Computed values

compound & space group & theory & remark & result & expt. \\
\hline
InSb3STe2Se3 & Cm & r²SCAN+D3(BJ) & - & hole mass (harmonic mean over directions) 0.474 m_e; highest zone-centre vibration of the computed cell 216.4 cm⁻¹; energy of mixing from InSb3STe5 and InSb3SSe5 in the Cm structure -0.839 meV/atom & - \\
RuBiSe & P21/c & PBEsol & - & hole mass (harmonic mean over directions) 0.537 m_e; shear modulus (Hill average) 73.10 GPa; Young's modulus (Hill average) 183.2 GPa; Poisson's ratio (Hill average) 0.253; longitudinal speed of sound in a polycrystal 4.612 km/s & - \\
Al3InS4Se2 & Cm & LDA & doubtful & hole mass (harmonic mean over directions) 2.029 m_e & - \\
ZnSiN2 & I-42d & PBEsol & - & hole mass (harmonic mean over directions) 1.179 m_e; shear modulus (Hill average) 120.3 GPa; Young's modulus (Hill average) 303.4 GPa; elastic constant C11 314.4 GPa; elastic constant C12 149.1 GPa & - \\
TlCuS & P4/nmm & r²SCAN+rVV10 & doubtful: the gap is so narrow that the bands may be inverted & hole mass (harmonic mean over directions) 0.537 m_e & - \\
Ba2SnI6 & C2/m & rVV10 & doubtful & hole mass (harmonic mean over directions) 1.350 m_e & - \\
YCs2BiSeS3 & Pm & HLE17 & - & hole mass (harmonic mean over directions) 0.649 m_e & - \\
LiSrAs & P63/mmc & mBJ & - & hole mass (harmonic mean over directions) 0.333 m_e; median energy of the optical transitions 4.291 eV & - \\
RbAlS2 & C2/c & PBEsol & - & hole mass (harmonic mean over directions) 1.577 m_e; shear modulus (Hill average) 8.73 GPa; Young's modulus (Hill average) 22.41 GPa; Poisson's ratio (Hill average) 0.283; longitudinal speed of sound in a polycrystal 3.308 km/s; transverse speed of sound in a polycrystal 1.818 km/s & - \\
Zr2PtS6 & P-3m1 & r²SCAN+D3(BJ) & - & hole mass (harmonic mean over directions) 1.078 m_e & - \\
Na3AgCl3Br & Pm-3m & r²SCAN-L & doubtful & hole mass (harmonic mean over directions) 0.847 m_e & - \\
Mg2HgZn2Te5 & R3m & r2SCAN & - & hole mass (harmonic mean over directions) 0.264 m_e & - \\
rock-salt KCl & Fm-3m & LDA & - & hole mass (harmonic mean over directions) 1.348 m_e; shear modulus (Hill average) 11.78 GPa; Young's modulus (Hill average) 30.46 GPa; elastic constant C11 59.83 GPa; elastic constant C12 6.80 GPa & shear modulus = 9.4 GPa (sylvite, isotropic polycrystal average), Young's modulus = 24 GPa (single crystal, 298 K, forged), C11 = 40.8 GPa (295 K), C12 = 6.6 GPa (300 K) \\
YInSe3 & R3c & BEEF-vdW & - & hole mass (harmonic mean over directions) 0.723 m_e & - \\
Rb2CaMgF6 & Fm-3m & HISS & doubtful & hole mass (harmonic mean over directions) 3.162 m_e & - \\
CsKNa2S2 & P4mm & PBEsol & - & hole mass (harmonic mean over directions) 1.292 m_e; shear modulus (Hill average) 10.57 GPa; Young's modulus (Hill average) 27.67 GPa; elastic constant C11 44.65 GPa; elastic constant C12 7.96 GPa & - \\
Cu4TiTe3S & Cm & r2SCAN & - & hole mass (harmonic mean over directions) 0.664 m_e; highest zone-centre vibration of the computed cell 389.9 cm⁻¹; energy of mixing from Cu4TiS4 and Cu4TiTe4 in the I-42m structure 16.35 meV/atom & - \\
Na2H2ClF3 & Pm & r2SCAN & doubtful & hole mass (harmonic mean over directions) 1.815 m_e & - \\
KNa2Au3Sb2 & R-3m & rMGGAC & - & hole mass (harmonic mean over directions) 0.205 m_e & - \\
LiScSSe & Cc & TASK & doubtful & hole mass (harmonic mean over directions) 3.495 m_e & - \\
Zn3CdIn2P2N8 & P1 & r2SCAN & - & hole mass (harmonic mean over directions) 1.019 m_e; highest zone-centre vibration of the computed cell 923.9 cm⁻¹; energy of mixing from Zn2InPN4 and Cd2InPN4 in the Pmn21 structure 12.91 meV/atom & - \\
CaGeSeO6 & P312 & LDA & doubtful & hole mass (harmonic mean over directions) 5.605 m_e & - \\
Ba2Ga2Al2Se7S & Cm & LDA & doubtful & hole mass (harmonic mean over directions) 0.605 m_e & - \\
Li3TaS4 & P-43m & PBEsol & - & hole mass (harmonic mean over directions) 1.976 m_e; shear modulus (Hill average) 6.64 GPa; Young's modulus (Hill average) 16.70 GPa; elastic constant C11 31.76 GPa; elastic constant C12 1.38 GPa & - \\
CsMgTlF4 & I4mm & AK13 & - & hole mass (harmonic mean over directions) 1.522 m_e & - \\
LiK2BiF6 & R-3 & PBEsol & doubtful & hole mass (harmonic mean over directions) 3.012 m_e & - \\
Cs3Au2I & Immm & LDA & doubtful & hole mass (harmonic mean over directions) 1.256 m_e & - \\
SrCaTi2N4 & P4mm & r²SCAN+D3(BJ)-ATM & - & hole mass (harmonic mean over directions) 0.441 m_e & - \\
AgTlTe & Cmcm & r2SCAN & - & hole mass (harmonic mean over directions) 0.396 m_e; energy relative to the Pnma structure 12.57 meV/atom & - \\
TlCdAsCl6 & P312 & MGGAC & - & hole mass (harmonic mean over directions) 1.222 m_e & - \\
InGaSSe & C2/m & r2SCAN & - & hole mass (harmonic mean over directions) 0.433 m_e & - \\
Sr6Te5Se & C2/m & r2SCAN & - & hole mass (harmonic mean over directions) 0.401 m_e; highest zone-centre vibration of the computed cell 151.8 cm⁻¹ & - \\